rutile-based superlattice of TiO2 and GeO2 layered parallel to the (001) plane, period: 2 + 2 cation planes, stress: 0, space group: P-421m, axes: ideal rutile, a ≤ b | PBEsol on r2SCAN+rVV10 geometries (remark: this method missed its lab check) | optical permittivity along a: 5.93 | optical permittivity along b: 5.93 | optical permittivity along c: 6.66
Ir(111) with one fcc-bound O atom per four top-layer Ir atoms (2×2 periodicity), O atom (in C5MoO5; bonded to C; O-C 1.15 Å; one of 2 alike) of reacted Mo(CO)6 (split into C5MoO5 (on Ir and O) and CO (on Ir)), adsorption density 0.98 nm⁻² | PBEsol ΔSCF on r2SCAN+rVV10 geometries (remark: not checked against measurements; other products may be lower) | core-level O 1s binding-energy shift (relative to O bonded to C in gaseous hexacarbonylmolybdenum, after adding the adsorbate-free surface's work function): -2.22 eV
CH2N_ads → HCN_ads + H_ads on silicon-terminated tetragonal MoSi2(112) | rev-vdW-DF2 (remark: this method missed its lab check; the barrier may be too low, as DFT didn't follow the whole path) | activation barrier from the adsorbed reactant: 1.27 eV
ferroelectric Pca2_1 ZrO2(001) film sandwiched between N-terminated VN(111) electrodes under short-circuit conditions, 8 cation planes thick, rock-salt VN strained to fit the film, abrupt single-domain model, polarization counted from cubic fluorite, at the interface that the polarization points away from | r2SCAN+rVV10 (remark: not checked against measurements; the electrode is strained by up to 5.0%; an electrode reconstructed; the film reconstructed here) | distance from the film's outermost cations to the electrode's first plane: 3.36 Å | buckling of the electrode's first plane: 2.23 Å | Bader charge of the nearer half of the electrode: 1.53 e/nm² | mean Bader charge of the film's outermost O: -1.22 e | greatest height of the film's O beyond its outermost cations: 1.38 Å
platinum in Fm-3m, no. 225, osmium replacing platinum at the intrinsic stacking fault on the (111) plane | r²SCAN (remark: this method missed its lab check) | change in the fault energy per 1% of sites (estimated for a dilute random solution): -1.4 mJ/m²
InGaZnO4 quenched into the amorphous state at 3 K ps⁻¹, O atom (neighbours Ga at 1.80 Å (which has 3 O), Ga at 1.83 Å (4 O), Zn at 2.00 Å (4 O); 2.49 Å from the defect) at an O vacancy (charge +1; the missing O was bonded to 3 Ga; nearest metals Ga at 1.8 Å, Ga at 2.0 Å, Ga at 2.4 Å, Ga at 2.8 Å and Zn at 3.4 Å) | HSE06 on r2SCAN geometries (remark: a learned potential made the glass; this form is never the stable one in HSE06) | net s spin on the atom (in its PAW sphere): 0.005 electrons | net p spin on the atom (in its PAW sphere): 0.061 electrons
tetragonal yttrium dicarbide in I4/mmm, no. 139, J ∥ [1-11] on (110), single crystal, Fuchs-Sondheimer-type diffuse surfaces with p = 0 | r2SCAN + a Boltzmann size-effect model (remark: not checked against measurements; its bulk resistivity comes from a calculation that missed its lab check) | thin-film resistivity at 295 K (5 nm thick): 19.6 μΩ cm | thin-film resistivity at 295 K (10 nm thick): 16.3 μΩ cm | thin-film resistivity at 295 K (20 nm thick): 14.7 μΩ cm
gas-phase reaction SiH3I → SiH2I + H | r2SCAN+rVV10//PBE0-D3(BJ) (remark: not checked against measurements) | reaction enthalpy at 298 K: 355.3 kJ/mol
hcp Ru(0001) / D019 Al3Y(0001) junction, stack given from the bottom upwards, 16:3 matched surface cells, coherency strain up to 0.4%, azimuthal misorientation 30° between successive crystals' close-packed rows | LAK + Landauer transport (remark: the same calculation in r2SCAN missed its lab check on sharp joins of pure metals; an idealized interface) | specific resistance: 1.73 fΩ m² | mean electron reflection probability (incident from the lower Ru): 79.3 % | mean electron reflection probability (incident from the upper Al3Y): 39.6 % | Landauer conductance per area: 0.3440 ×10¹⁵ S/m²
gas-phase electron-impact dissociative ionization e + SiBr2I2 → SiBrI2⁺ + Br + 2e | CCSD(T)//ωB97X-D3(BJ) (remark: not checked against measurements) | thermochemical threshold energy at 0 K: 10.92 eV
wurtzite cadmium monosulfide in P63mc, no. 186, carbon dopant on a cadmium site | r2SCAN+rVV10 with HSE06 band edges (remark: such peaks were too low in GaN) | emission peak if radiative (electron capture at charge +2): 0.84 eV
α-cristobalite SiO2(101) surface with 4.9 single silanol groups per nm², ordered monolayer of the silanetriol C4H12O3Si (O-H* + R-Si(OH)3 → O-Si(OH)2R* + H2O, R = butyl) | optB88-vdW on rev-vdW-DF2 geometries (remark: not checked against measurements; the silanes aren't cross-linked; a small difference, which magnifies errors) | reaction energy per added molecule (on going from 2.45 to 4.90 per nm², negative if favourable): -1.1 eV
2H-aluminium nitride, ruthenium dopant on an aluminum site, charge +1, defect conc. 1E20 cm-3, w/o free-carrier scattering | r2SCAN + T-matrix and Boltzmann transport (remark: this method missed its lab check on dopants that give free carriers; the defect's scattering is probably a little low) | mean phonon-defect scattering rate (2 THz): 4.4 ns⁻¹ | mean phonon-defect scattering rate (3 THz): 200 ns⁻¹ | mean phonon-defect scattering rate (4 THz): 190 ns⁻¹ | mean phonon-defect scattering rate (6 THz): 91 ns⁻¹ | mean phonon-defect scattering rate (8 THz): 84 ns⁻¹ | mean phonon-defect scattering rate (12 THz): 88 ns⁻¹
dissociation of adsorbed SiI2CH2CHCH2 into adsorbed SiICH2CHCH2 and an adsorbed I atom on Si-terminated MnP-type RhSi(011) (axes b < a < c) | RPBE//rev-vdW-DF2 (remark: not checked against measurements) | reaction energy (each species adsorbed separately): -0.29 eV
atomic hydrogen on Cu(100), hydrogen coverage of 1.7 nm⁻², most stable position | rev-vdW-DF2 (remark: this method missed its lab check on pure metals) | adsorption energy (H taken from gaseous ½ H2, negative if exothermic): -0.10 eV
Zn on Al's site near the interface of amorphous Al2O3 on amorphous InGaZnO4, 1.6 Å into the amorphous Al2O3 from interface 1, at a site bonded to 4 O | HSE06 (remark: one site in one model) | net spin moment (charge state -1): 0.00 μB | length of the Zn atom's shortest bond, to O (charge state -1): 1.871 Å | intrinsic atomic orbital (IAO) charge of the Zn atom (charge state -1): 1.56 e
amorphous oxide with a metal composition of In:Ga:Zn = 1:3:6, O atom (bonded to 1 In, 1 Ga and 1 Zn; to 1 In, 1 Ga and 2 Zn without the defect; 3.60 Å from the defect) at an O vacancy (charge +2; the missing O was bonded to 1 Ga and 3 Zn; nearest metals Zn at 2.2 Å, Ga at 2.5 Å, Zn at 2.6 Å, Zn at 2.7 Å and Zn at 3.4 Å) | HSE06 on r2SCAN geometries (remark: such values missed their lab check; a learned potential made the glass) | quadrupole coupling C_Q of ¹⁷O: 4.81 MHz
CuAu-I ordered GaInAs2 in P-4m2, no. 115, gallium-on-arsenic antisite, q = 0, mostly random alloy modeled by alternating In/Ga (001) layers | r²SCAN | Bader charge of As (one atom 4.6 Å from the defect's centre): -0.69 e
clean Rh(111), reaction AlMe2* → AlMe* + Me* (further dissociation; following AlMe3 → AlMe2* + Me*; the grafted Al is bonded to three Rh of the surface), surface cell area 0.99 nm² | r2SCAN+rVV10 (remark: r2SCAN+rVV10's magnetism here may be an artefact) | Bader charge of the reacting Al atom at the transition state: 2.18 e | Bader charge of the reacting C atom at the transition state: -0.29 e
SiI3(a) → SiI2(a) + I(a) on NiSi(111)-Ni/Si | RPBE//rev-vdW-DF2 (remark: not checked against measurements; the surface itself rearranges; a bond is so stretched that an adsorbate may be little more than its pieces) | reaction energy (each species adsorbed separately): -0.81 eV
gas-phase reaction PMe → P + Me | PBE0-D3(BJ) | P-C distance to the leaving ligand in the reactant: 1.833 Å | total Wiberg-Mayer bond order to the leaving ligand: 1.06 | relaxed force constant of the bond that breaks: 285 N/m | Bader charge on the leaving ligand in the reactant: -0.49 e | electronic dissociation energy to unrelaxed fragments: 323 kJ/mol
gas-phase dissociative electron attachment e⁻ + SiF2(SMe) → SiF2 + SMe⁻ | CCSD(T)//ωB97X-D3(BJ) (remark: not checked against measurements) | thermochemical threshold energy at 0 K: -0.21 eV
gas-phase dissociative ionization e⁻ + BBr3(thf) → BBr3⁺ + THF + 2 e⁻, thf: tetrahydrofuran | B2GP-PLYP-D3(BJ)//ωB97X-D3(BJ) (remark: not checked against measurements) | thermochemical threshold energy at 0 K: 11.18 eV
H2 adsorbed on the Ru(10-15) surface with 2.4 preadsorbed EtCp ligands per nm², 1.69 nm² surface supercell | r2SCAN+rVV10//rev-vdW-DF2 (remark: the same calculation in rev-vdW-DF2 missed its lab check on clean surfaces; it may split as it lands) | adsorption energy (negative if bound): -0.38 eV